DFT results

Within DFT (PBEsol), Cu2In2SnSb in P-4m2 (+1.5% biaxial strain in the (001) plane) is found to have a perpendicular strain ε⊥ along the (001) normal of -0.972 %.
Within r2SCAN meta-GGA, Ba2TiSnO6 in P4/mmm (+3% biaxial strain in the (001) plane) is found to have a perpendicular strain ε⊥ along the (001) normal of -1.822 %.
monoclinic CuInF4 (copper indium fluoride) in C2/m (-1.6% isotropic strain within the (001) plane) was studied in DFT (PBEsol), where its perpendicular strain ε⊥ along the (001) normal equals 0.997 %.
Within DFT-LDA, ZrSi5N8 in I-4 (-0.75% biaxial strain in the (001) plane) is found to have a perpendicular strain ε⊥ along the (001) normal of 1.151 %.
tetragonal CdTeMoO6 in P-421m (-1.5% isotropic strain within the (001) plane) was studied in rev-vdW-DF2, where its perpendicular strain ε⊥ along the (001) normal equals 1.109 %.
Within DFT (PBEsol), tetragonal HfZrGe2O8 in I-4m2 (-4.5% isotropic strain within the (001) plane) is found to have a perpendicular strain ε⊥ along the (001) normal of 3.474 %.
tetragonal Mn2GaAl2Ge (manganese gallium aluminum germanide) in P4mm (+1.6% isotropic strain within the (001) plane) was studied in DFT (PBE), where its perpendicular strain ε⊥ along the (001) normal equals -0.856 %.
Within DFT (PBEsol), tetragonal Pt3Cu2Hg3 intermetallic in P4mm (+1% isotropic strain within the (001) plane) is found to have a perpendicular strain ε⊥ along the (001) normal of -1.495 %.
tetragonal LuSi2NbO8 in I-4m2 (-3% isotropic strain within the (001) plane) was studied in DFT (PBEsol), where its perpendicular strain ε⊥ along the (001) normal equals 2.010 %.
Within DFT (PBE), tetragonal PbTiO3 in P4mm (-0.5% biaxial strain in the (001) plane) is found to have a perpendicular strain ε⊥ along the (001) normal of 1.021 %.
tetragonal Cs2AuF4 (cesium gold fluoride) in I4/mmm (-1.2% isotropic strain within the (001) plane) was studied in DFT (PBEsol), where its perpendicular strain ε⊥ along the (001) normal equals 0.964 %.
Within DFT (PBE), tetragonal Si2CGe in P-4m2 (+1% isotropic strain within the (001) plane) is found to have a perpendicular strain ε⊥ along the (001) normal of -0.855 %.
Within DFT (PBEsol), t-HfO2 (+2% isotropic strain within the (001) plane) is found to have a perpendicular strain ε⊥ along the (001) normal of -0.744 %.
ZrVSiGe in Pmm2 (+2.4% biaxial strain in the (001) plane) was studied in DFT (PBEsol), where its perpendicular strain ε⊥ along the (001) normal equals -3.347 %.
HfTiN2 in P4/mmm (-1% biaxial strain in the (001) plane) was studied in DFT (PBEsol), where its perpendicular strain ε⊥ along the (001) normal equals 0.445 %.
ZrSiS in P4/nmm (-0.5% biaxial strain in the (001) plane) was studied in DFT-LDA, where its perpendicular strain ε⊥ along the (001) normal equals 0.346 %.